formula	system	theory	remark	energy relative to the wurtzite phase [meV per formula unit]
ZB GaN containing 8.33% calcium and 8.33% zirconium (cation basis)	fully relaxed, single Ga40Ca4Zr4N48 SQS	HSE06 on r²SCAN+rVV10 geometries	not checked against measurements	36.5